Task: estimate the optB88-vdW//rev-vdW-DF2 result for SiCl3F adsorbed on Si-terminated HfSi(210) (axes b < c < a) (remark: the same calculation in rev-vdW-DF2 missed its lab check on binding energies).
Answer: harmonic ΔG_ads at 200 °C, 10 Pa 0.54 eV, harmonic ΔG_ads at 300 °C, 10 Pa 0.78 eV and harmonic ΔG_ads at 400 °C, 10 Pa 1.02 eV

Q: What does LAK on r2SCAN geometries give for an O atom (bonded to 2 Ga and 1 Zn; 3.69 Å from the defect) at an O vacancy holding two H (charge +2; as one H on metal and a hydroxyl; the missing O was bonded to 1 In, 1 Ga and 1 Zn; nearest metals Ga at 2.0 Å, In at 2.2 Å, Zn at 2.2 Å, Ga at 3.2 Å and Ga at 3.8 Å) in In-Ga-Zn oxide (amorphous, 1:4:1 metal atomic ratio) (remark: such values missed their lab check; a learned potential made the glass)?
A: The ¹⁷O NMR quadrupolar coupling parameter C_Q is 4.17 MHz.

Q: What does DD-r2SCAN give for a Cd-on-Mg substitution in B1 magnesium monoxide (net spin 1 μB at charge +1 and 0 μB at charge 0) (remark: such values missed their lab check)?
A: The Eem for electron capture at q = +1 (vertical, if radiative) is 6.58 eV, the vertical excitation energy from the defect level to the CBM, initial charge state 0 is 8.47 eV, the Eem for hole capture at q = 0 (vertical, if radiative) is 0.16 eV and the E_abs for hole photoemission to the valence band from q = +1 (vertical) is 2.04 eV.

Q: What does rev-vdW-DF2 give for Si-terminated TaSi2(10-12) with 15.7 Si per nm² preadsorbed plus adsorbed atomic Cl (1.53 nm² cell) (remark: this method missed its lab check on clean surfaces; the surface itself rearranges; the layer rearranges into a lower form than its reference; an adsorbed state may be short-lived; the layer has a lower arrangement that the search missed; the layer is metastable)?
A: The adsorption energy (negative values indicate binding) is -3.75 eV.

Task: estimate the LAK ΔSCF on r2SCAN geometries result for an O atom (of a hydroxyl; neighbours Ga at 1.92 Å (which has 4 O), Ga at 2.17 Å (5 O), In at 2.37 Å (6 O); H at 0.994 Å; 0.99 Å from the defect) at interstitial H (charge +1; as a hydroxyl; nearest metals Ga at 2.2 Å, Ga at 2.5 Å, In at 2.7 Å, In at 2.8 Å and Ga at 2.8 Å) in amorphous In-Ga oxide (In:Ga = 2:1) (remark: a learned potential made the glass; without the cell's charged background, about 0.2 eV higher per unit of positive charge).
Answer: EB(O 1s) − ⟨EB(O 1s, defect-free film)⟩ 1.77 eV

Q: What does LAK on r2SCAN geometries give for a Zn atom (neighbours O at 1.97, 1.97, 1.98 and 2.01 Å; nearest metal Zn at 2.84 Å; 2.41 Å from the defect) at interstitial H (charge +1; as a hydroxyl; nearest metals Zn at 2.4 Å, In at 2.5 Å, In at 2.6 Å, In at 2.7 Å and In at 3.0 Å) in amorphous In-Ga-Zn oxide (In:Ga:Zn = 5:1:6) (remark: such values missed their lab check; a learned potential made the glass; the structure isn't a minimum in HSE06)?
A: The ⁶⁷Zn NMR quadrupolar coupling parameter C_Q is 31.4 MHz and the quadrupolar asymmetry is 0.22.

Task: estimate the r2SCAN with semicore states result for an In atom (bonded to 6 O at 2.11 to 2.29 Å) (the higher in coupling of 2 such) in indium gallium oxide (amorphous, 1 In per 2 Ga) (defect-free, quenched sample 5) (remark: such values missed their lab check, which had only other elements; a learned potential made the glass).
Answer: indium-115 quadrupolar coupling C_Q 224 MHz

Q: What does HSE06 ΔSCF on r2SCAN+rVV10 geometries give for an Al atom (bonded to 2 C and Cl, and to 2 O of the surface) of intact adsorbed AlMe2Cl on surface-hydroxylated m-ZrO2(-111) (4.5 OH_br/nm²) (coverage 0.75 per nm²) (remark: not checked against measurements; partly dissociated, with a bond stretched by over 18%; a bond of the surface opens)?
A: The Al 2p3/2 binding energy shift relative to Al bonded to 2 C and Cl in gas-phase AlMe2Cl is -2.73 eV.

Q: What does r2SCAN meta-GGA give for Ga2O3 in the amorphous phase (defect-free) (remark: such values missed their lab check; a learned potential made the glass)?
A: The gallium-71 mean absolute C_Q (max of 8 quenched samples) is 17.3 MHz and the 1σ sample-to-sample spread in the mean absolute ⁷¹Ga quadrupolar coupling constant C_Q across 8 quenched samples is 0.5 MHz.

Q: What does harmonic transition-state theory on r2SCAN+rVV10//rev-vdW-DF2 give for the reaction Al(CH3)3F* → Al(CH3)2F* + CH3* on Al/Ru-terminated RuAl(110) (remark: the same calculation in rev-vdW-DF2 missed its lab check on barriers; a bond is so stretched that an adsorbate may be little more than its pieces; the slab's lower magnetic state isn't used)?
A: The log10 of the rate constant of the forward reaction in s⁻¹ at 200 °C is 11.8, the log10 of the rate constant of the forward reaction in s⁻¹ at 300 °C is 12.1 and the log10 of the rate constant of the forward reaction in s⁻¹ at 400 °C is 12.3.

Q: What does PBEsol ΔSCF on HSE06 geometries give for a Zn atom (bonded to 4 O at 1.92 to 2.20 Å; 2.9 Å from the defect's centre; 1.8 Å into the amorphous In3GaZn2O8 from the interface) at an In vacancy with added H (charge 0; 1.7 Å into the amorphous In3GaZn2O8 from the interface) in a stack of amorphous Al2O3 film on amorphous In3GaZn2O8 (remark: atoms' shifts narrowly missed their lab check; one small model of the interface)?
A: The XPS binding-energy shift of Zn 2p from the same atom's defect-free value is 0.08 eV, the Zn 2p binding-energy shift excluding final-state screening, vs. the same atom with no defect is 0.03 eV and the screening part of the defect-induced Zn 2p core-level shift (same atom, with vs. without the defect) is 0.05 eV.

Q: What does r2SCAN on r2SCAN+rVV10 geometries give for intact adsorbed Mo(C6H6)2 on dried amorphous SiO2, with strained, exposed Si and 1.4 free OH per nm² (coverage 0.69 per nm²) (remark: one small patch, and a learned potential made the glass; the surface is metastable, as it has a lower form)?
A: The vacuum-level shift upon adsorption (vs. the adsorbate-free surface) is -1.59 eV.

Task: estimate the r2SCAN ΔSCF on r2SCAN+rVV10 geometries result for an F atom (in C5HCuF6O2; bonded to C; one of 6 alike) of the adsorbed product of the step Si-H* + Cu(hfac)2 → Si-Cu(hfac)* + Hhfac on Si(100)-(2×1) with two H atoms per dimer, one at each end (coverage 0.85 per nm²) (remark: its lab check passed, but had no case like this; the product may have lower forms).
Answer: binding energy Eb of the fluorine 1s level with respect to the vacuum level of the surface without adsorbates (calibrated to one measured line) 692.71 eV

Q: What does HSE06 on r2SCAN+rVV10 geometries give for vacancy-compensated Ga-doped Pca2₁ ZrO2, Ga on 6.25% of cation sites and vacancies on 1.56% of O sites ((111) film at -1% biaxial strain, one quasi-random Zr30Ga2O63 cell, uniform polarization reversal with the polar and spacer layers swapping roles) (remark: the polar phase is strongly distorted)?
A: The computed E_gap (at the transition state) is 5.15 eV.

Task: estimate the r2SCAN+rVV10 on rev-vdW-DF2 geometries result for an ordered monolayer of the sulfonic acid C6H6O3S (R-SO3H → RSO3* + ½ H2, R = phenyl) on clean Ru(0001) single-crystal surface (4.54 molecules per nm², 2 per cell) (remark: this kind of calculation missed its lab check; such changes were mostly too negative).
Answer: change in work function after coating (Δφ) -3.06 eV

Task: estimate the HSE06 hybrid DFT result for W on Ga's site in zinc-blende GaAs (F-43m) (charge +1, spin 1, about Td symmetry, nucleus: Ga with 4 As at 2.45 to 2.46 Å, 8.01 Å from the atom with the most spin, mean of 12 alike) (remark: the isotropic part lacks core polarization).
Answer: ⁶⁹Ga principal hyperfine coupling constant (smallest in magnitude) 1.95 MHz, gallium-69 hyperfine parameter along the principal axis of second-strongest coupling 1.96 MHz and principal value of A(⁶⁹Ga) with the greatest magnitude 2.34 MHz

Q: What does DD-PBE0 on HSE06 geometries give for a Pt-on-Si substitution in 3C-carborundum (3C polytype, charge 0, spin 1, about Cs symmetry, nucleus: C with 4 Si at 1.88 to 1.89 Å, 4.76 Å from the atom with the most spin, mean of 4 alike, the lower in isotropic coupling's size of 2 such) (remark: the ground state is unsure)?
A: The isotropic ¹³C hyperfine coupling constant is 4.41 MHz, the axial component b of the carbon-13 hyperfine tensor (A∥ = a + 2b) is 0.62 MHz and the N↑ − N↓ in the atom's Voronoi cell is 0.011 electrons.

Task: estimate the HSE06 hybrid DFT result for a Sc-on-Hf substitution complexed with a C-on-O substitution in monoclinic hafnium dioxide (charge +2, spin 1/2, on the O site with 3 Hf at a mean 2.08 Å, about C1 symmetry, nucleus: O with 4 Hf at 2.11 to 2.29 Å, 2.54 Å from the atom with the most spin).
Answer: a_iso(¹⁷O) -10.9 MHz, A_dip(¹⁷O) (A∥ = A_iso + 2A_dip) -2.89 MHz, ¹⁷O nuclear quadrupole coupling e²Qq/h -1.05 MHz, η_EFG 0.52, N↑ − N↓ in the atom's Voronoi cell 0.022 electrons and site-projected net spin of s character (PAW sphere) 0.001 electrons

Q: What does PBE0-D3(BJ)/SMD//B3LYP-D4 give for In–As bond cleavage in In(OH)2(H2O)-AsH2 (a cluster model of InAs) by HCl in aqueous solution (3 further explicit waters, etchant at 1 mol/L, its parts already together, a path on which the metal first binds the new group) (remark: this method missed its lab check; includes the metal's uptake of water; the metal may hold too few waters)?
A: The ΔGRC relative to isolated reactants (T = 25 °C) is -51.8 kJ mol⁻¹, the free energy of activation for step 1 (In-O bond rupture with In-Cl bond formation) relative to the separate reactants at 25 °C is -27.2 kJ mol⁻¹, the free energy of intermediate 2, with the bond unbroken and a new non-aqua ligand on the metal centre, relative to the isolated reactants at 25 °C is -13.3 kJ mol⁻¹ and the Gibbs energy ΔG of the post-reactive complex relative to the reactants at infinite separation (25 °C) is -6.1 kJ mol⁻¹.

Q: What does RPBE on rescaled r2SCAN geometries give for a free-standing [0001] NW (diameter 1.25 nm) of Pt2Al3 (P-3m1, trigonal) (40 atoms per repeat, as Al24Pt16)?
A: The density of states at the Fermi level is 0.428 states/(eV atom).

Q: What does rev-vdW-DF2 give for cyclo[CCH2CH2CHCHCH2CH2CH] on Ir(111) with N precoverage 3.7 atoms nm⁻² (1.61 nm² cell) (remark: this method missed its lab check on clean surfaces; the clean surface's cell may differ in width)?
A: The weakening of adsorption relative to the clean surface (positive if weaker) is 0.28 eV.

Q: What does r2SCAN meta-GGA give for an additional Cl atom in a-Ta50Si20N30 (in one cell, at the most stable site, with nearby atoms Ta 2.54, Ta 2.60, N 2.72, Ta 2.77, Ta 2.87, N 2.88, Ta 2.88, N 2.92 Å away) (remark: a most stable site has a host atom moved to another place, and a lower one may have been missed; a learned potential made the glass)?
A: The net Bader charge of the chlorine atom is -0.76 e, the estimated chlorine partial volume v_Cl is 10.2 Å3 and the max. host atom displacement (Si moves most) is 3.04 Å.

Task: estimate the RPBE on r2SCAN geometries result for Cu-site Ta in amorphous Cu50Zr50 (mean over sites) (remark: not checked against measurements; a learned potential made the glass).
Answer: substitution energy with bulk Ta and bulk Cu as reference states 1.10 eV

Q: What does a mean-field microkinetic model on optB88-vdW//rev-vdW-DF2 (worse than guessing on published processes) give for thermal ALD of Pt on Pt(111) from PtF6, then CH3CH2OH (doses: 10 Pa for 2 s then 100 Pa for 10 s, with 5 s purges) (remark: this model missed its lab check; no growth of Pt, with solid PtF4 favoured; that may be false, as this functional puts deposition too far uphill; the outcome rests on a by-product's vapour pressure, which is very unsure)?
A: The net number of Pt atoms deposited per unit area per cycle at 100 °C is 0.00 atoms/nm².